## amorphous InGaZnO4 of low density (4.75 g/cm³), In atom (neighbours O at 1.97, 2.03, 2.08 and 2.22 Å; nearest metal Zn at 2.90 Å; 2.39 Å from the defect) at an O vacancy holding two H (charge +1; as two H on metals; the missing O was bonded to 2 In and 1 Ga; nearest metals Ga at 1.7 Å, In at 2.0 Å, In at 2.4 Å, Ga at 3.3 Å and Zn at 3.9 Å)
r2SCAN results
remark: a learned potential made the glass; the structure isn't a minimum in HSE06; this form is never the stable one in HSE06
integrated s spin density within the atom's PAW sphere: -0.002 electrons
p-projected spin density integrated over the atomic PAW sphere: -0.003 electrons
d-orbital spin population in the atom's PAW sphere: 0.000 electrons

## a-SiO2 with OH coverage of 4.1 nm⁻², C atom (in a molecule with no bond to the surface; bonded to 2 H, N and C) of intact adsorbed (3-aminopropyl)triethoxysilane, at a coverage of 0.69/nm²
r²SCAN ΔSCF on r²SCAN+rVV10 geometries results
remark: not checked against measurements; one small patch, and a learned potential made the glass; the surface is metastable, as it has a lower form
core-level C 1s binding-energy shift (relative to C bonded to 2 H, N and C in gaseous APTES): 0.45 eV
initial-state part of the C 1s shift (relative to C bonded to 2 H, N and C in gaseous APTES): 1.08 eV
final-state (screening) part of the C 1s shift (relative to C bonded to 2 H, N and C in gaseous APTES): -0.63 eV